Simulation summary

When a Ti-on-Bi substitution (Ti_Bi) in Bi₂FeO₆ (space group #136) (1/8 substitution) is calculated with GAM (remark: doubtful: it includes the strain energy of another functional's geometry), the ΔE_sub is -4.41 eV.

When a (001)-oriented CrLa₂O₆ surface (space group #15) (film 8.0 angstroms in thickness) is calculated with r²SCAN, the surface energy σ is 0.70 J/m2.

We ran HISS on a Ca-on-Li substitution (Ca_Li) (site 1 of 3) in Li₃NpO₄ (space group #69) (1/12 substitution) and found that its calculated largest eigenvalue gap in the neighborhood of the Fermi level is 1.559 eV, its calculated energy gap between occupied and unoccupied states is 1.559 eV, its cell spin magnetic moment is 9 μB and its highest spin magnetic moment among all atomic sites is 2.345 μB.

When a (010) film of KLi₂Sb (~14 Å thick, indexed on the ordered crystal's axes, outermost Li replaced by Na) is calculated with HSE06, the calculated direct band gap is 0.891 eV.

When a (100)-oriented GeSi₄Sn surface (space group #119) (4.0 Å layer with hydrogen surface passivation) is calculated with optPBE-vdW, the E_vac − E_VBM is 4.93 eV.

When Ni substituting for Ru in Mg7Y3Ru (space group P63/mmc) (1 in 4) is calculated with PBEsol, the electronic DOS in a window of about ±0.4 eV centered on the Fermi energy is 0.688 states/eV per atom.

We ran PBEsol on O₁₀Pb₄STe (space group #8) and found that its mean high-frequency relative permittivity is 4.627 and its static refractive index n(0) averaged over directions is 2.151.

We ran PBEsol on the neutral Ta vacancy (V_Ta) in As₂Ni₇Ta (space group #139) (50-atom cell, μi = μi(pure element)) and found that its defect formation enthalpy ΔHf is 2.15 eV.